DFT results

Crystal & System & Theory & Remark & Result \\
\hline
V_O in a-InGaZnO$_{4}$ (cooling rate 270 K/ps) & 168-atom sample no. 3, Fermi level at the conduction band minimum, against ½O2 & DD-PBE0 & a learned potential made the glass; not checked against measurements & formation energy at the most stable site in charge state +2 3.24 eV; formation energy at the most stable site in charge state 0 2.04 eV \\
rutile TiO2 with 1 Al for Ti and 1 F for O in 8 formula units & lowest arrangement found, (101) film clamped to the lattice of RuO2, space group P1, the ideal rutile cell's axes & r2SCAN+rVV10 & not checked against measurements; for one orientation of the dopants & unit-cell dimension a 4.599 Å; unit-cell dimension b 4.466 Å; lattice parameter c 2.953 Å; formula-unit volume 30.32 Å3; max. cell-angle deviation from 90° 0.8 degrees \\
Si(001)-(2×1) with all other surface sites capped by H & reaction SiH2Cl2(g) → SiH2Cl* + Cl* (dissociative adsorption; SiH2Cl goes to the C atom and Cl to the Si atom) at the two atoms of one dimer (bare Si and bare C), 2.36 nm² cell & transition-state theory on ωB97M-V//r2SCAN+rVV10 with a CCSD(T) cluster correction & r2SCAN+rVV10 missed its lab check on barriers & log10 of the rate coefficient in s⁻¹ for crossing the barrier out of the adsorbed state at 800 °C 11.1; log10 of the rate coefficient in s⁻¹ for crossing the barrier out of the adsorbed state at 1000 °C 11.2 \\
Si & Ti at an interstitial site ($\mathrm{Ti_{i}}$), in its lowest form at each charge & DFT-r2SCAN & - & relaxation volume at charge +1, Fermi level at the top of the valence band 8.7 Å3; relaxation volume of the defect with charge +1, electron chemical potential at the CBM 5.9 Å3; change in formation energy per unit tensile biaxial strain in the (001) plane for charge state +1 with the Fermi level at the valence band maximum -67 meV/%; ∂E$_{form}$/∂ε for [110] uniaxial loading with free lateral relaxation, tensile strain positive, charge +1, Fermi energy at the VBM -31 meV/% \\